Simulation summary

* amorphous InGaZnO4 of low density (4.75 g/cm³), O atom (bonded to 1 In and 2 Ga at 1.79 to 2.08 Å), defect-free, quenched sample 7: r2SCAN with semicore states (remark: such values missed their lab check; a learned potential made the glass) oxygen-17 quadrupolar coupling C_Q 4.52 MHz